crystal  symmetry  method  result
Ca3Ga3TaSi2O14  P321  DFT-r2SCAN  Bader volume averaged over Ca sites 12.4 Å^3; Bader volume averaged over Ga sites 7.8 Å^3; Bader volume averaged over Ta sites 8.9 Å^3; Bader volume averaged over Si sites 2.9 Å^3; Bader volume averaged over O sites 14.8 Å^3
NSbSnY₄  Cmcm, No. 63  r2SCAN+rVV10  Bader volume averaged over Y sites 17.1 Å^3; Bader volume averaged over Sn sites 44.8 Å^3; Bader volume averaged over Sb sites 43.8 Å^3; Bader volume averaged over N sites 15.3 Å^3
FeSb₂  Pnnm, No. 58  DFT-r2SCAN  Bader volume averaged over Fe sites 13.3 Å^3; Bader volume averaged over Sb sites 25.0 Å^3
C5H7NO5S  P21/c  r2SCAN+rVV10  Bader volume averaged over C sites 9.4 Å^3; Bader volume averaged over H sites 3.8 Å^3; Bader volume averaged over O sites 16.7 Å^3; Bader volume averaged over N sites 12.7 Å^3; Bader volume averaged over S sites 3.6 Å^3
α-CeAl3  P63/mmc  DFT-r2SCAN  Bader volume averaged over Ce sites 22.8 Å^3; Bader volume averaged over Al sites 20.7 Å^3
Ga₃MgY₄  P4/mmm, No. 123  DFT-r2SCAN  Bader volume averaged over Y sites 18.5 Å^3; Bader volume averaged over Mg sites 19.0 Å^3; Bader volume averaged over Ga sites 31.8 Å^3
C₈H₈F₄I₂N₂  P2₁/c, No. 14  r2SCAN+rVV10  Bader volume averaged over C sites 7.8 Å^3; Bader volume averaged over H sites 6.5 Å^3; Bader volume averaged over N sites 22.1 Å^3; Bader volume averaged over I sites 43.4 Å^3; Bader volume averaged over F sites 14.3 Å^3
C₁₃H₁₄N₂  P1̄, No. 2  r2SCAN+rVV10  Bader volume averaged over C sites 10.2 Å^3; Bader volume averaged over H sites 6.6 Å^3; Bader volume averaged over N sites 14.2 Å^3
GaIrLa₂Ni  P4/nmm, No. 129  DFT-r2SCAN  Bader volume averaged over La sites 23.6 Å^3; Bader volume averaged over Ni sites 15.4 Å^3; Bader volume averaged over Ir sites 32.9 Å^3; Bader volume averaged over Ga sites 22.4 Å^3
Ag₃F₃I  C2/m, No. 12  DFT-r2SCAN  Bader volume averaged over Ag sites 18.3 Å^3; Bader volume averaged over I sites 35.1 Å^3; Bader volume averaged over F sites 14.3 Å^3
Ca₃Pt₄Sr₂  P2₁/c, No. 14  DFT-r2SCAN  Bader volume averaged over Sr sites 19.8 Å^3; Bader volume averaged over Ca sites 13.9 Å^3; Bader volume averaged over Pt sites 35.9 Å^3
Ga₄MgRh₅  P4/mmm, No. 123  DFT-r2SCAN  Bader volume averaged over Mg sites 5.1 Å^3; Bader volume averaged over Rh sites 17.8 Å^3; Bader volume averaged over Ga sites 10.8 Å^3
Gd2Pd6Si  R-3m  DFT-r2SCAN  Bader volume averaged over Gd sites 16.5 Å^3; Bader volume averaged over Pd sites 19.2 Å^3; Bader volume averaged over Si sites 10.9 Å^3
CrSe₈Ti₄  R3̄m, No. 166  DFT-r2SCAN  Bader volume averaged over Cr sites 12.2 Å^3; Bader volume averaged over Ti sites 9.9 Å^3; Bader volume averaged over Se sites 29.1 Å^3
C₂Ga₂Ti₃V  P3m1, No. 156  DFT-r2SCAN  Bader volume averaged over Ti sites 9.5 Å^3; Bader volume averaged over V sites 9.9 Å^3; Bader volume averaged over Ga sites 20.8 Å^3; Bader volume averaged over C sites 12.4 Å^3
CdAs2O6  P-31m  DFT-r2SCAN  Bader volume averaged over Cd sites 14.3 Å^3; Bader volume averaged over As sites 5.8 Å^3; Bader volume averaged over O sites 12.3 Å^3